First-principles data

TaPd2Ag (P4/mmm) by DFT (r2SCAN) -> Pd quadrupolar coupling magnitude 3.39 MHz, maximum palladium nuclear quadrupole resonance (NQR) frequency 1.02 MHz, EFG V_zz (Ag) 1.31 ×10²¹ V/m², electric field gradient asymmetry η at the silver nucleus 0.00
Al4Ni2HfCa (No. 38) by DFT (r2SCAN) -> Hf quadrupolar coupling magnitude 1881 MHz, maximum hafnium nuclear quadrupole resonance (NQR) frequency 387 MHz
ordered SrCuSb0.5P0.5 (No. 187) by DFT (r2SCAN) -> Sb quadrupolar coupling magnitude 30.4 MHz, maximum antimony nuclear quadrupole resonance (NQR) frequency 9.11 MHz, EFG V_zz (P) -4.06 ×10²¹ V/m², electric field gradient asymmetry η at the phosphorus nucleus 0.00
CaCuAu4Zn2 (R-3m) by DFT (r2SCAN) -> Zn quadrupolar coupling magnitude 11.9 MHz, maximum zinc nuclear quadrupole resonance (NQR) frequency 3.57 MHz
Nb2ZrC2 (No. 71) by DFT (r2SCAN) -> Nb quadrupolar coupling magnitude 90.1 MHz, maximum niobium nuclear quadrupole resonance (NQR) frequency 14.8 MHz, EFG V_zz (C) -0.60 ×10²¹ V/m², electric field gradient asymmetry η at the carbon nucleus 0.01
CoNaKCl4 (No. 11) by r2SCAN+U+rVV10 -> Na quadrupolar coupling magnitude 1.08 MHz, maximum sodium nuclear quadrupole resonance (NQR) frequency 0.618 MHz, EFG V_zz (Co) -1.71 ×10²¹ V/m², electric field gradient asymmetry η at the cobalt nucleus 0.87, Co quadrupolar coupling magnitude 17.4 MHz, maximum cobalt nuclear quadrupole resonance (NQR) frequency 3.43 MHz
TiMgN2 (No. 62) by DFT (r2SCAN) -> Ti quadrupolar coupling magnitude 11.2 MHz, maximum titanium nuclear quadrupole resonance (NQR) frequency 2.32 MHz
ordered Sr0.5Ca0.5Ni2Ge (No. 187) by DFT (r2SCAN) -> Ca quadrupolar coupling magnitude 3.53 MHz, maximum calcium nuclear quadrupole resonance (NQR) frequency 0.756 MHz, EFG V_zz (Ge) 13.7 ×10²¹ V/m², electric field gradient asymmetry η at the germanium nucleus 0.00, Ge quadrupolar coupling magnitude 65.1 MHz, maximum germanium nuclear quadrupole resonance (NQR) frequency 10.9 MHz
ScHgCsTe3 (No. 63) by r2SCAN+rVV10 -> Sc quadrupolar coupling magnitude 12.7 MHz, maximum scandium nuclear quadrupole resonance (NQR) frequency 2.72 MHz
K4LiReO6 (C2/m) by DFT (r2SCAN) -> Re quadrupolar coupling magnitude 903 MHz, maximum rhenium nuclear quadrupole resonance (NQR) frequency 256 MHz
Rh2MgLa2 (No. 71) by DFT (r2SCAN) -> Mg quadrupolar coupling magnitude 13.9 MHz, maximum magnesium nuclear quadrupole resonance (NQR) frequency 3.99 MHz, EFG V_zz (Rh) -9.42 ×10²¹ V/m², electric field gradient asymmetry η at the rhodium nucleus 0.97
CaZr(BO3)2 (calcium zirconium borate) (No. 148) by DFT (r2SCAN) -> Zr quadrupolar coupling magnitude 14.5 MHz, maximum zirconium nuclear quadrupole resonance (NQR) frequency 4.36 MHz, EFG V_zz (B) 2.73 ×10²¹ V/m², electric field gradient asymmetry η at the boron nucleus 0.00, B quadrupolar coupling magnitude 2.68 MHz, maximum boron nuclear quadrupole resonance (NQR) frequency 1.34 MHz
NiCu2Sn4 (C2/m) by DFT (r2SCAN) -> Cu quadrupolar coupling magnitude 6.09 MHz, maximum copper nuclear quadrupole resonance (NQR) frequency 3.07 MHz
CuGe2Te4 (No. 111) by r2SCAN+rVV10 -> Ge quadrupolar coupling magnitude 2.67 MHz, maximum germanium nuclear quadrupole resonance (NQR) frequency 0.442 MHz, EFG V_zz (Te) -47.0 ×10²¹ V/m², electric field gradient asymmetry η at the tellurium nucleus 0.36
NiV3Zr2 (No. 166) by DFT (r2SCAN) -> V quadrupolar coupling magnitude 3.09 MHz, maximum vanadium nuclear quadrupole resonance (NQR) frequency 0.662 MHz, EFG V_zz (Ni) -1.30 ×10²¹ V/m², electric field gradient asymmetry η at the nickel nucleus 0.04, Ni quadrupolar coupling magnitude 5.09 MHz, maximum nickel nuclear quadrupole resonance (NQR) frequency 2.55 MHz
Sn2MgSrLi (No. 119) by DFT (r2SCAN) -> Sr quadrupolar coupling magnitude 16.8 MHz, maximum strontium nuclear quadrupole resonance (NQR) frequency 2.80 MHz, EFG V_zz (Mg) -0.70 ×10²¹ V/m², electric field gradient asymmetry η at the magnesium nucleus 0.00, Mg quadrupolar coupling magnitude 3.35 MHz, maximum magnesium nuclear quadrupole resonance (NQR) frequency 1.01 MHz
Pd2NiV (No. 139) by DFT (r2SCAN) -> Ni quadrupolar coupling magnitude 23.2 MHz, maximum nickel nuclear quadrupole resonance (NQR) frequency 11.7 MHz, EFG V_zz (Pd) 4.34 ×10²¹ V/m², electric field gradient asymmetry η at the palladium nucleus 0.05, Pd quadrupolar coupling magnitude 69.3 MHz, maximum palladium nuclear quadrupole resonance (NQR) frequency 20.8 MHz
MnBa3N3 (No. 176) by DFT (r2SCAN) -> Mn quadrupolar coupling magnitude 37.8 MHz, maximum manganese nuclear quadrupole resonance (NQR) frequency 11.3 MHz, EFG V_zz (N) 2.44 ×10²¹ V/m², electric field gradient asymmetry η at the nitrogen nucleus 0.41, N quadrupolar coupling magnitude 1.21 MHz, maximum nitrogen nuclear quadrupole resonance (NQR) frequency 1.03 MHz
CaLa2Co (R-3m) by DFT (r2SCAN) -> La quadrupolar coupling magnitude 5.37 MHz, maximum lanthanum nuclear quadrupole resonance (NQR) frequency 1.15 MHz, EFG V_zz (Co) -0.51 ×10²¹ V/m², electric field gradient asymmetry η at the cobalt nucleus 0.00, Co quadrupolar coupling magnitude 5.22 MHz, maximum cobalt nuclear quadrupole resonance (NQR) frequency 1.12 MHz
AlAu4Mg3Sr2 (No. 115) by DFT (r2SCAN) -> Al quadrupolar coupling magnitude 4.54 MHz, maximum aluminum nuclear quadrupole resonance (NQR) frequency 1.36 MHz
VPd6Bi (P4/mmm) by DFT (r2SCAN) -> Bi quadrupolar coupling magnitude 50.2 MHz, maximum bismuth nuclear quadrupole resonance (NQR) frequency 8.37 MHz
WInBa2O6 (No. 139) by r2SCAN+U -> In quadrupolar coupling magnitude 80.6 MHz, maximum indium nuclear quadrupole resonance (NQR) frequency 13.4 MHz, EFG V_zz (W) 6.31 ×10²¹ V/m², electric field gradient asymmetry η at the tungsten nucleus 0.00
CaPt3Ga2 (P6/mmm) by DFT (r2SCAN) -> Ga quadrupolar coupling magnitude 31.6 MHz, maximum gallium nuclear quadrupole resonance (NQR) frequency 15.8 MHz
GaSc2As (No. 63) by DFT (r2SCAN) -> As quadrupolar coupling magnitude 31.0 MHz, maximum arsenic nuclear quadrupole resonance (NQR) frequency 15.5 MHz